Computed values

Within BEEF-vdW, Pb2SBr2 (space group R-3m) is found to have a lowest zone-centre optic mode frequency (negative when imaginary) of 34.86 cm^-1.
Within MACE-MPA-0 (machine-learned potential), LaTi2B2 (space group I4/mmm) is found to have a lowest zone-centre optic mode frequency (negative when imaginary) of 62.51 cm^-1.
Within DFT (PBEsol), calcite-type CdCO3 is found to have a lowest zone-centre optic mode frequency (negative when imaginary) of 90.16 cm^-1, an average high-frequency dielectric constant of 3.387, a n_avg (long-wavelength limit, mean over directions) of 1.840 and a Δn (n_e − n_o) of -0.256. In the lab, it shows a refractive index of 1.612 (otavite, calcite type, at 589 nm, along c).
BaCrMoO6 (space group Cm) was studied in MACE-MPA-0 (machine-learned potential) (remark: doubtful: it relaxed to a cell whose proportions differ from the given one's by over 8%), where its lowest zone-centre optic mode frequency (negative when imaginary) equals 55.21 cm^-1.
Within hybrid DFT (HSE06), ZrW2C2 (space group Immm) is found to have a lowest zone-centre optic mode frequency (negative when imaginary) of 141.7 cm^-1.
Co3PtNi2 (space group P3m1) was studied in MACE-MPA-0 (machine-learned potential), where its lowest zone-centre optic mode frequency (negative when imaginary) equals 61.04 cm^-1.
Pd2Bi (space group Cmc21) was studied in DFT (PBEsol), where its lowest zone-centre optic mode frequency (negative when imaginary) equals 39.56 cm^-1.
CdTiCl6 (space group R-3) was studied in DFT (PBEsol), where its lowest zone-centre optic mode frequency (negative when imaginary) equals 56.91 cm^-1, its threshold energy for strong absorption (10 per micrometer) equals 2.086 eV, its reflectance (589 nm) equals 32.58 %, its 589 nm refractive index equals 3.572, its extinction coefficient κ (λ = 589 nm) equals 0.538 and its 193 nm refractive index equals 1.369.